Relaxed structures from a DFT study of the gas-phase reaction MoCp2 + Si(OH)(NH2)3 → MoH(OSi(NH2)3)Cp2; second reactant: a molecular model of a silanol on nitride, surface modeled: silicon nitride

They can include metastable forms and fragments. Learned potentials proposed many of the starting structures.

The reactants' complex (10 C, 17 H, 1 Mo, 3 N, 1 O and 1 Si atoms, triplet), relaxed in ωB97X-D3(BJ):
33
pbc="F F F"
Mo -0.191 0.64 1.609
C -0.655 2.552 0.405
H -1.222 2.555 -0.525
C -1.19 2.644 1.731
H -2.241 2.765 1.988
C -0.088 2.623 2.656
H -0.149 2.742 3.737
C 1.116 2.518 1.885
H 2.13 2.483 2.283
C 0.762 2.478 0.509
H 1.451 2.379 -0.329
C -1.632 -0.996 2.127
H -2.681 -0.811 2.355
C -0.55 -1.025 3.075
H -0.63 -0.878 4.151
C 0.638 -1.379 2.357
H 1.636 -1.483 2.783
C 0.3 -1.564 0.989
H 0.996 -1.79 0.18
C -1.097 -1.329 0.839
H -1.658 -1.409 -0.093
N 0.104 -0.585 -4.489
H 0.122 0.378 -4.785
H 0.369 -1.219 -5.224
Si 0.316 -0.983 -2.84
N 1.878 -1.31 -2.177
H 2.377 -2.129 -2.491
H 2.512 -0.537 -2.042
N -0.512 -2.461 -2.607
H -1.401 -2.629 -3.05
H -0.377 -3.022 -1.782
O -0.215 0.388 -2.097
H -0.219 0.394 -1.128
